Calculated properties

| Crystal | Space group | Case | Functional | Remark | (3+/2+) defect level above the top of the valence band [eV] | (3+/2+) defect level below the bottom of the conduction band [eV] | (2+/+) defect level above the top of the valence band [eV] | (2+/+) defect level below the bottom of the conduction band [eV] | (+/0) defect level above the top of the valence band [eV] | (+/0) defect level below the bottom of the conduction band [eV] |
|---|---|---|---|---|---|---|---|---|---|---|
| CaMg$_3$SiN$_4$ | I4$_1$/a | nitrogen vacancy, Wyck. 16f, x/a = 0.1, y/b = 0.42, z/c = 0.45 | r2SCAN with HSE06 band edges | further charges may be stable | 0.55 | 3.15 | 1.05 | 2.66 | 3.44 | 0.27 |